| compound | symmetry | system | method | density of electronic states g(E) within roughly 0.4 eV on either side of the Fermi level [states/eV per atom] |
|---|---|---|---|---|
| Sc3NiSi3 | #12 | -4.5% equibiaxial strain in (001) | MS2 | 0.549 |